TaNb5Se24I2 [Cccm] by HSE (remark: doubtful: it includes the strain energy of another functional's geometry) → mixing energy relative to Nb3Se12I and Ta3Se12I in the P4/mnc structure -4.084 meV per atom